First-principles data

Compound & Symmetry & Method & Remark & Result \\
\hline
hexagonal Ni2Cu3In intermetallic & P6/mmm, no. 191 & r2SCAN & - & states at the Fermi level per eV per atom of its element (Ni 3d) 0.64; states at the Fermi level per eV per atom of its element (Cu 3d) 0.15; states at the Fermi level per eV per atom of its element (In 5s) 0.057; states at the Fermi level per eV per atom of its element (In 5p) 0.46 \\
orthorhombic gold tantalum telluride (AuTaTe5) & Cmcm, no. 63 & HSE06 & - & computed band gap with spin-orbit coupling 0.00 eV \\
tetragonal uranium ruthenium carbide (U2RuC2) & I4/mmm, no. 139 & r2SCAN & - & interband ε2 (3 eV) 18; interband ε2 (5 eV) 9.4 \\
ZnNiScO4 & C2/c & r2SCAN+U & - & net moment 0.00 μB/atom \\
trigonal cesium sodium lead fluoride (Cs3NaPb2F9) & P-3m1, no. 164 & r2SCAN & - & mean Bader basin volume (Cs) 34.8 Å³; mean Bader basin volume (Na) 8.3 Å³; mean Bader basin volume (Pb) 18.4 Å³; mean Bader basin volume (F) 16.8 Å³ \\
tetragonal rubidium zinc chloride (Rb3ZnCl5) & I4/mcm, no. 140 & r2SCAN+rVV10 & - & energy of formation -2.06 eV/atom \\
MgHf2Zn6 & P6/mmm & r2SCAN & - & mean Bader charge (Mg) 1.57 e; mean Bader charge (Hf) 1.30 e; mean Bader charge (Zn) -0.69 e \\
monoclinic sodium protactinium niobium nitride (Na3PaNb2N6) & C2/m, no. 12 & r2SCAN shifted to the HSE06 gap & - & computed onset above band gap 0.38 eV; onset of direct absorption at 10 per μm 2.73 eV; direct absorption at 589 nm 0.00 per μm; efficiency of an ideal solar cell 0.5 μm thick by direct absorption 9.2 % \\
monoclinic mercury cadmium telluride (HgCd2Te3) & Cc, no. 9 & r2SCAN+rVV10 & - & bulk over shear modulus 3.18; longitudinal sound speed 3.07 km/s; transverse sound speed 1.45 km/s; mean sound speed 1.63 km/s; Debye temperature 149 K; minimum lattice thermal conductivity 0.31 W/(m K) \\
monoclinic Pt8Si2B & C2/m, no. 12 & r2SCAN & - & colour CIELAB (L*) 83; colour CIELAB (a*) -2; colour CIELAB (b*) 3; colour CIELAB (C*) 4 \\
monoclinic nickel indium germanide (Ni2InGe) & P2_1/m, no. 11 & r2SCAN & - & elastic constant (C44) 58.8 GPa; elastic constant (C55) 35.6 GPa; elastic constant (C66) 71.2 GPa; elastic constant (C15) -11.3 GPa; elastic constant (C25) -17.1 GPa; elastic constant (C35) -3.8 GPa \\
rhombohedral rubidium erbium plutonium sulfide (Rb3Er3PuS8) & R-3m, no. 166 & r2SCAN+rVV10 & - & net moment without 4f moments 4 μB per formula unit; magnetisation without 4f moments 0.11 T \\
triclinic C16H14Br2S2 & P1, no. 1 & r2SCAN + spin-orbit coupling & - & valence spin splitting 1 meV; conduction spin splitting 0.00 meV \\
Sc5CuAu4 & P4/mmm & r2SCAN & - & colour CIELAB (L*) 64; colour CIELAB (a*) 16; colour CIELAB (b*) 8; colour CIELAB (C*) 18 \\
monoclinic Sr8NiCu2 intermetallic & C2/m, no. 12 & r2SCAN+rVV10 & - & net moment 0.01 μB/atom \\
TlSrVS4 & P21/m & r2SCAN+rVV10 & - & bulk modulus 25 GPa \\
Ce4N2SCl & P2/m & HSE06 & - & computed band gap 0.00 eV \\
cubic MoMnFeAl intermetallic & F-43m, no. 216 & r2SCAN & - & energy of formation -0.11 eV/atom \\
triclinic C22H14O & P-1, no. 2 & r2SCAN+rVV10 & - & volume 9.7 Å³/atom \\
rhombohedral cesium tungsten bromide (CsWBr6) & R3m, no. 160 & r2SCAN+U+rVV10 & - & electron density of states mass 2.6 m_e; effective density of conduction states at 300 K 1e+20 per cm³; distance to the next conduction band of its spin 0.00 eV; distance to the conduction bottom of the other spin 0.69 eV; hole mass 3.8 m_e; hole density of states mass 5.6 m_e \\
monoclinic Sc4Pd2Zn5 intermetallic & P2/m, no. 10 & r2SCAN & - & energy of formation -0.48 eV/atom \\
monoclinic Cr(Se2O5)(SeO4) & Cc, no. 9 & r2SCAN & - & volume 14.7 Å³/atom \\
orthorhombic lithium rhodium tin oxide (LiRhSnO4) & Imma, no. 74 & r2SCAN + spin-orbit coupling & - & valence split off energy 0.20 eV; valence spin splitting 0.00 meV; valence spin splitting coefficient α 0.00 eV Å; conduction spin splitting 0.00 meV; conduction spin splitting coefficient α 0.00 eV Å \\
CsPaH2Cl8 & P-1 & r2SCAN+rVV10 & - & energy of formation -1.75 eV/atom \\
orthorhombic SrIrAl4 intermetallic & Pmma, no. 51 & r2SCAN & metallic, and in good metals electrons carry most of the heat & bulk over shear modulus 1.45; longitudinal sound speed 5.00 km/s; transverse sound speed 3.00 km/s; mean sound speed 3.31 km/s; Debye temperature 364 K; minimum lattice thermal conductivity 0.83 W/(m K) \\
tetragonal indium selenide (In2Se) & I4_1/amd, no. 141 & r2SCAN+rVV10 & - & energy of formation -0.38 eV/atom \\
monoclinic Ba4RhAg intermetallic & C2/c, no. 15 & r2SCAN+rVV10 & - & elastic constant (C46) -0.2 GPa \\
NaMgHSe & R-3m & r2SCAN & - & distance to the next valence band 0.11 eV \\
Fe10GaAl5 & I422 & r2SCAN & - & electrons per atom (filled shells, Al 3p) 2.6; band centre from the Fermi level (filled shells, Al 3p) -3.73 eV \\
double perovskite La2NiRuO6 & - & r2SCAN+U & - & quadrupole coupling size (Ni) 2.20 MHz; highest NQR line (Ni) 1.27 MHz; field gradient Vzz (Ru) -18.7 ×10²¹ V/m²; field gradient's asymmetry (Ru) 0.20; quadrupole coupling size (Ru) 208 MHz; highest NQR line (Ru) 61.9 MHz \\
tetragonal Sc5HfAl4 intermetallic & P4/mmm, no. 123 & r2SCAN & - & permittivity at 633 nm (ε1) -0.69; permittivity at 633 nm (ε2) 24 \\
orthorhombic Sr3O2(SO4) & Cmc2_1, no. 36 & r2SCAN & - & volume 17.0 Å³/atom \\